Task: estimate the HSE06 ΔSCF result for an N atom (bonded to 3 Si at 1.74 to 1.87 Å; 2.6 Å from the defect's centre; 1.9 Å into the amorphous Si4O5N2 from the interface) at a Si dangling bond (backed by three Si, a centre of the Pb family) with added OH (charge 0; 0.7 Å into the Si from the interface) in a stack of Si₄O₅N₂/Si(001) interface (remark: atoms' shifts narrowly missed their lab check; one small model of the interface).
Answer: core-level N 1s binding-energy shift (relative to the mean line inside the amorphous Si4O5N2 without the defect) 0.19 eV

Q: What does HSE06 ΔSCF on r2SCAN+rVV10 geometries give for an N atom (in C6H4N3; bonded to N and C) of reacted benzotriazole (split into C6H4N3 (on Hf) and H (on O)) on pristine monoclinic HfO₂(1̄11) (coverage 0.76 per nm²) (remark: not checked against measurements; other products may be lower)?
A: The core-level N 1s binding-energy shift (relative to N bonded to N and C in gaseous benzotriazole) is -1.01 eV.

Q: What does HSE06 ΔSCF on r2SCAN+rVV10 geometries give for an N atom (bonded to H, N and C; donating an H bond to O) of intact adsorbed benzotriazole on hydroxylated (1̄11) surface of monoclinic ZrO₂ with 4.5 bridging OH groups per nm² (coverage 0.75 per nm²) (remark: not checked against measurements; at best metastable, as a reacted form is lower; a bond of the surface opens)?
A: The core-level N 1s binding-energy shift (relative to N bonded to H, C and N in gaseous benzotriazole) is -1.50 eV.

Task: estimate the HSE06 ΔSCF on r2SCAN geometries result for the N_O–Ge_Y complex in cubic O₃Y₂ (charge -2, on the Y site with 6 O at 2.28 Å, atom: N with 1 Ge at 1.86 Å and 3 Y at 2.28 to 2.36 Å, part of the defect) (remark: such values missed their lab check).
Answer: core-level N 1s binding-energy shift (relative to N on O's site at charge -1) 0.65 eV